Simulation summary

Within optB88-vdW//rev-vdW-DF2, BHI₂/Mo(110) (remark: the same calculation in rev-vdW-DF2 missed its lab check on binding energies; some starts fell apart, so it may be short-lived) is found to have an adsorption free energy in the harmonic approximation at 200 °C and 10 Pa of -0.09 eV, an adsorption free energy in the harmonic approximation at 300 °C and 10 Pa of 0.17 eV and an adsorption free energy in the harmonic approximation at 400 °C and 10 Pa of 0.42 eV.